First-principles data

r2SCAN with HSE06 band edges predicts that a vacant fluorine site (VF) in NaYPO4F [C2/m] (remark: further charges may be stable) has a number of unpaired electrons in the +1 charge state of 0.00, a number of unpaired electrons in the 0 charge state of 1 and a number of unpaired electrons in the -1 charge state of 0.00. r2SCAN with HSE06 band edges gives a vacant barium site (VBa) in Sn4Zn3BaO12 [Im-3] (remark: further charges may be stable) a number of unpaired electrons in the +2 charge state of 0.00, a number of unpaired electrons in the -1 charge state of 1 and a number of unpaired electrons in the -2 charge state of 0.00. r2SCAN with HSE06 band edges gives Ni on Ta's site in SnTa2O6 [C2/c] a number of unpaired electrons in the -2 charge state of 3 and a number of unpaired electrons in the -3 charge state of 2. r2SCAN+rVV10 with HSE06 band edges predicts that a vacant arsenic site (VAs) in orpiment (diarsenic trisulfide) (atomic position 4e: 0.38, 0.18, 0.01) has a number of unpaired electrons in the +1 charge state of 0.00, a number of unpaired electrons in the 0 charge state of 1, a number of unpaired electrons in the -1 charge state of 0.00 and a number of unpaired electrons in the -3 charge state of 0.00. r2SCAN with HSE06 band edges predicts that a zirconium-for-lutetium substitution (ZrLu) in M-type lutetium orthotantalate [C2/c] has a number of unpaired electrons in the +1 charge state of 0.00, a number of unpaired electrons in the 0 charge state of 1 and a number of unpaired electrons in the -1 charge state of 0.00. r2SCAN with HSE06 band edges predicts that interstitial Ba in hexagonal BaTiO3 [P63/mmc] (remark: The perfect crystal gains by a distortion that a defect or a carrier set off in another calculation, so it is probably unstable at 0 K, and these numbers are for the undistorted form) has a number of unpaired electrons in the +2 charge state of 0.00 and a number of unpaired electrons in the +1 charge state of 1. r2SCAN with HSE06 band edges gives a silicon-for-nitrogen substitution (SiN) in γ-trigermanium tetranitride a number of unpaired electrons in the +3 charge state of 0.00, a number of unpaired electrons in the +2 charge state of 1, a number of unpaired electrons in the +1 charge state of 0.00, a number of unpaired electrons in the 0 charge state of 1 and a number of unpaired electrons in the -1 charge state of 0.00. r2SCAN with HSE06 band edges predicts that interstitial O in RbZr2(PO4)3 [R-3c] has a number of unpaired electrons in the +1 charge state of 1, a number of unpaired electrons in the 0 charge state of 0.00, a number of unpaired electrons in the -1 charge state of 1 and a number of unpaired electrons in the -2 charge state of 0.00.